Task: estimate the DFT-r2SCAN result for the point defect P_Si in zircon (ZrSiO4) (net spin 1 μB at charge -2 and 0 μB at charge -3, in a metastable form at charge -2) (remark: it has rearranged away from the named sites; one charge is never the lowest (negative U)).
Answer: mass-weighted displacement ΔQ between the charge states (-2/-3) 3.57 amu^½ Å and largest displacement of an atom between the charge states (-2/-3) 0.44 Å

Q: What does RPBE on r²SCAN geometries give for vacancy-mediated Ge diffusion in Al2Au (Fm-3m, No. 225) (on Al's site, paired with a vacancy of Al, rich limits set by the pure elements or spontaneous vacancies, ignoring other compounds) (remark: the same calculation in r2SCAN missed its lab check; diffusion in real samples may be far faster)?
A: The activation energy of diffusion with equilibrium vacancies (Au-rich) is 1.47 eV and the activation energy of diffusion with equilibrium vacancies (Al-rich) is 2.09 eV.